Calculations on trigonal ordered WS1.5Se0.5 (P-3m1) (P-3m1 configuration, 5% heteroatomic pairs) with r2SCAN+D3(BJ) yield an energy relative to the P-3m1 ordering with 20% unlike pairs of 0.120 meV/atom.